Calculated properties

We ran r²SCAN+rVV10 on As3MoRbRe2 (space group Immm, no. 71) and found that its density is 7.81 g/cm³, its energy above competing phases is 134 meV/atom, its cohesive energy is 4.74 eV/atom and its states at Fermi level is 0.25 per eV per atom.
When Ba2FeH6 (space group Fm-3m, no. 225) is calculated with GGA-PBE, the density is 4.57 g/cm³, the energy above competing phases is -132 meV/atom and the cohesive energy is 2.95 eV/atom.
When LiAlSi2O6 (space group C222) is calculated with r²SCAN+rVV10, the density is 2.39 g/cm³, the energy above competing phases is 30 meV/atom and the cohesive energy is 6.26 eV/atom. As measured, LiAlSi2O6 (α-spodumene, C2/c) has a density of 3.2 g/cm³.
When EuIn4 (space group C2/m, no. 12) is calculated with r²SCAN, the density is 7.34 g/cm³, the energy above competing phases is -8 meV/atom, the cohesive energy is 2.76 eV/atom and the states at Fermi level is 0.33 per eV per atom.
We ran r²SCAN+rVV10 on Mn2N2OSi (space group Cmc21, no. 36) and found that its density is 4.41 g/cm³ and its cohesive energy is 5.31 eV/atom.
When BaPt(CN)4 (space group C2/m) (no spin) is calculated with r²SCAN, the density is 3.62 g/cm³ and the cohesive energy is 5.98 eV/atom.
We ran r²SCAN+rVV10 on hexagonal AsPd2 and found that its density is 10.33 g/cm³, its energy above competing phases is 14 meV/atom, its cohesive energy is 4.36 eV/atom and its states at Fermi level is 0.54 per eV per atom. Experiment gives it a density of 10.44 g/cm³ (β, Fe2P type (C22), X-ray density).
We ran r²SCAN+U on F5Mn2 (space group C2/m, no. 12) and found that its density is 3.65 g/cm³. In the lab, F5Mn2 (phase not stated) shows a density of 3.86 g/cm³ (powder, directly measured, not X-ray).
We ran GGA-PBE on BaMgSi (space group P4/nmm) and found that its density is 3.70 g/cm³, its energy above competing phases is -87 meV/atom, its cohesive energy is 3.05 eV/atom and its states at Fermi level is 0.10 per eV per atom. As measured, it has a density of 3.81 g/cm³ (anti-PbFCl type, directly measured density).
We ran GGA-PBE on Nb3NiSe6 (space group P6322, no. 182) and found that its density is 6.78 g/cm³, its energy above competing phases is 4 meV/atom, its cohesive energy is 4.93 eV/atom and its states at Fermi level is 0.46 per eV per atom.
We ran r²SCAN+U on CsFeO2 (space group Fd-3m, no. 227) and found that its density is 4.71 g/cm³.
When Ru2Si (space group I4/mmm, no. 139) is calculated with r²SCAN, the density is 9.92 g/cm³, the cohesive energy is 6.12 eV/atom and the states at Fermi level is 0.842 per eV per atom. As measured, Ru2Si (Pnma) has a density of 9.749 g/cm³ (X-ray).